{"compound": "a-InGaZnO (In:Ga:Zn = 1:3:2)", "system": "O atom (bonded to 2 Ga and 1 Zn; 3.64 Å from the defect) at interstitial H (charge +1; as a hydroxyl; nearest metals Zn at 2.4 Å, Ga at 2.4 Å, In at 2.7 Å, Zn at 3.1 Å and In at 3.1 Å)", "method": "r²SCAN", "remark": "such values missed their lab check; a learned potential made the glass", "C_Q(¹⁷O) [MHz]": 5.59, "EFG asymmetry parameter η": 0.57}
{"compound": "a-InGaZnO (In:Ga:Zn = 2:2:1)", "system": "O atom (bonded to 2 In and 1 Ga; 3.92 Å from the defect) at interstitial H (charge -1; as H on metal; nearest metals In at 1.9 Å, In at 1.9 Å, Zn at 3.0 Å, Ga at 3.3 Å and In at 3.4 Å)", "method": "HSE06 on r2SCAN geometries", "remark": "such values missed their lab check; a learned potential made the glass; usually not the lowest form at this charge", "C_Q(¹⁷O) [MHz]": -3.74}